G₀W₀@r²SCAN + r²SCAN+rVV10 relaxation energies run on 2H-WS2 (space group P63/mmc), Au on W's site (remark: spin-orbit coupling matters here, and is left out; less sure for a partly filled d or f shell; not converged with the cell's size; not checked against measurements) finished: transition level above valence band (+1/0) = 0.06 eV, transition level above valence band (0/-1) = 0.63 eV
r²SCAN run on monoclinic HfO2 (space group P21/c), interstitial H, net spin 0 μB at charge +1 and 1 μB at charge 0, in a metastable form at charge 0 (remark: one charge is never the lowest (negative U); one charge would lose its carrier to a band; this method missed its lab check) finished: transition level above valence band (+1/0) = 4.60 eV, transition level below conduction band (+1/0) = -0.02 eV
HSE06 run on beta-gallium oxide (space group #12), Ti at the Ga position complexed with N at the O position, lowest-energy structure taken separately for each charge (remark: the pair may not be bound; not checked against measurements) finished: transition level above valence band (+1/0) = 1.76 eV, pressure coefficient of the transition level's height above the valence band (+1/0) = -6 meV/GPa, pressure coefficient of the transition level's depth below the conduction band (+1/0) = 53 meV/GPa
r²SCAN+rVV10 with HSE06 band edges + a hydrogenic model with r²SCAN's band mass run on rhombohedral Sb2Te3 (space group R-3m), interstitial Cu (remark: an unsure finite-size correction; a lower state may be missing; spin-orbit coupling matters here, and is left out; less sure for a partly filled d or f shell; this method missed its lab check) finished: transition level above valence band (+1/0) = 0.43 eV, transition level below conduction band (+1/0) = 0.00 eV
HSE06 run on Nb on Hf's site beside a vacancy of S in free-standing monolayer 1T-HfS2 (remark: such values missed their lab check) finished: transition level above valence band (+2/+1) = 1.11 eV, transition level below conduction band (+2/+1) = 1.08 eV, transition level relative to the vacuum level (+2/+1) = -5.95 eV, transition level above valence band (+1/0) = 1.60 eV, transition level below conduction band (+1/0) = 0.59 eV, transition level relative to the vacuum level (+1/0) = -5.46 eV
DD-RSH-CAM run on tetragonal perovskite barium titanate, F in an interstitial position (remark: the perfect host is probably unstable at 0 K; a lower state may be missing; this method missed its lab check) finished: transition level above valence band (+1/-1) = 2.89 eV, transition level below conduction band (+1/-1) = 1.47 eV
r²SCAN with HSE06 band edges run on Dy2O3 (space group Ia-3), Sb on Dy's site, on the 8a site with 6 O neighbours at a mean 2.28 Å (remark: the host's gap may be too narrow; 4f levels left out) finished: transition level above valence band (+2/0) = 3.16 eV, transition level below conduction band (+2/0) = 2.29 eV, transition level above valence band (0/-2) = 4.58 eV, transition level below conduction band (0/-2) = 0.87 eV
HSE06 run on α-beryllium oxide, B at the Be position (remark: the host's gap may be too narrow; this method missed its lab check) finished: transition level above valence band (+1/-1) = 7.41 eV, transition level below conduction band (+1/-1) = 2.16 eV